DFT results

Si$_3$Sn (Cm); r2SCANh; theoretical smallest direct gap 1.223 eV
InBiS2 (R3m); DFT-HSE06; theoretical smallest direct gap 1.230 eV; hole mass (harmonic mean over directions) 0.806 m_e
Ca$_6$S$_5$Se (C2/m), under 8 GPa; DFT-r2SCAN; theoretical smallest direct gap 3.159 eV
Si2N2O (Cmc21), -1% uniaxial strain along [001]; DFT-HSE06; theoretical smallest direct gap 6.635 eV
BiLi$_2$Rb$_4$Sb (Amm2), +3% axial strain along [001] at fixed cross-section; GW (G0W0@r2SCAN); theoretical smallest direct gap 1.484 eV
ferroelectric LiNbO$_3$ (R3c), (11-20) biaxial strain, ε = -0.5%; DD-r2SCANH; theoretical smallest direct gap 5.856 eV [measured: unstrained LiNbO3 (R3c): smallest direct gap = 4.3 eV (single crystal, 298 K, direct transition)]
RbK3Zn2As2H2 (Pm), -3.6% uniaxial strain along [001], other dimensions held; DFT-HSE06; theoretical smallest direct gap 2.624 eV
Ba$_4$CaTe$_5$ (I4/mmm); mBJ; theoretical smallest direct gap 2.238 eV
8H-SZn, biaxially strained by +1.6% in the (11-20) plane, cell otherwise fixed; GW (G0W0@r2SCAN); theoretical smallest direct gap 3.438 eV [measured: unstrained SZn (8H, P63mc): band gap = 3.83 eV]
O$_7$Pb$_2$SrZr (C2); DFT-r2SCAN; theoretical smallest direct gap 1.253 eV
AgInSe2 (R-3m), +1.5% uniaxial strain along [1-100]; DFT-HSE06; theoretical smallest direct gap 1.064 eV; energy relative to the unstrained cell -3.211 meV/atom; uniaxial stress, positive in tension -0.052 GPa [measured: unstrained AgInSe2 (I-42d): band gap = 1.2 eV]
Cl$_6$CsLi$_2$Rh (R-3), under 6 GPa; N12-SX; theoretical smallest direct gap 3.971 eV
delafossite CuInO$_2$ (R-3m); r2SCAN-L; theoretical smallest direct gap 0.947 eV
CuGa$_4$InTe$_8$ (P-42m); DFT-HSE06; theoretical smallest direct gap 1.075 eV
CaMg5Se6 (C2/m), +1% biaxial strain in the (100) plane; DFT-HSE06; theoretical smallest direct gap 3.208 eV
ClLuMoO$_4$ (P-1), (001) biaxial strain, ε = +1%; DFT-HSE06; theoretical smallest direct gap 4.292 eV